Formula & Symmetry & System & experiment & Theory & Remark & Result \\
\hline
tetragonal WTiO$_{4}$ & P$\bar{4}$2$_{1}$m, #113 & neutral W vacancy (V$_\text{W}$), supercell size: 24 atoms & - & PBEsol & - & mean radial shift ⟨Δr⟩ of the defect's first neighbours (negative if inward) 0.153 Å; greatest distance moved by any host atom 0.322 Å \\
CsCl-type LiPb(1 1 0) surface & - & slab thickness = 12.6 Å & - & PBE & - & WF 3.75 eV \\
vanadium(IV) oxide(R) & - & - & a = 4.54 Å (rutile, X-ray diffraction), density 4.65 g/cm³ (tetragonal, theoretical density) & PBE & - & a-axis length 4.602 Å; c-axis length 2.851 Å; crystallographic density D$_{x}$ 4.563 g/cm^3; average nearest-neighbor distance 1.930 Å; shortest interatomic distance 1.930 Å \\
rhombohedral bismuth iron oxide & R3c, #161 & Pb-on-Bi substitution (Pb$_\text{Bi}$), site fraction 1/6 & - & PBE & - & a-axis length 5.599 Å; c-axis length 13.98 Å; average distance from the dopant site to its 6 nearest neighbors 2.571 Å; atomic volume change ΔΩ/Ω$_{0}$ -0.962 % \\
cubic Si$_{3}$GeC$_{4}$ & P$\bar{4}$3m, #215 & - & - & PET-OMAD-S (machine-learned potential) & - & excess enthalpy over a mechanical mixture of F$\bar{4}$3m SiC and F$\bar{4}$3m GeC 11.17 meV atom⁻¹ \\
orthorhombic AlIn$_{3}$PAs$_{2}$Sb & Amm2, #38 & - & - & PET-OMat-S (machine-learned potential) & - & modulus of rigidity (Hill average) 16.18 GPa; Young's modulus E in the Hill approximation 44.22 GPa; highest Gamma-point phonon wavenumber of the calculated cell 246.8 cm-1; excess enthalpy over a mechanical mixture of Cmmm In$_{4}$PAs$_{2}$Sb and Cmmm Al$_{4}$PAs$_{2}$Sb 11.69 meV atom⁻¹; Poisson's ratio ν$_{H}$ in the Hill approximation 0.367; longitudinal acoustic velocity (polycrystalline average) 3.579 km s⁻¹ \\
NbWS3Se & - & neutral W vacancy in a sheet, 36-atom cell & - & LDA & doubtful & WF 6.01 eV \\
trigonal GeSSe & P3m1, #156 & sheet, 1 monolayer & - & PBE+D3 & doubtful & ionization potential 5.94 eV \\
rhombohedral Li$_{4}$CdP$_{2}$(11$\bar{2}$0) surface & R$\bar{3}$m, #166 & slab thickness = 4.4 Å & - & HSE06@PBE & - & calculated lowest direct bandgap 2.001 eV \\
FeSi-type osmium monosilicide(0 0 1) surface & P2$_{1}$3, #198 & slab thickness = 9.6 Å & - & PET-MAD-S 1.6 (machine-learned potential) & - & surface energy γ 3.13 J m⁻² \\
15R-ZnS & R3m & Ga substituting for Zn (site 4 of 5), 1 in 20 & - & r2SCAN & - & a-axis length 3.821 Å; c-axis length 47.01 Å; average distance from the dopant site to its 4 nearest neighbors 2.453 Å; atomic volume change ΔΩ/Ω$_{0}$ 1.240 % \\
orthorhombic Co$_{3}$Al$_{2}$GeO$_{8}$ & Imm2, #44 & neutral O vacancy (V$_\text{O}$) (next to 2 Al and 2 Co), relative to the pure elements, supercell of 28 atoms & - & r2SCAN & doubtful: it includes the strain energy of another functional's geometry & energy of formation 5.22 eV \\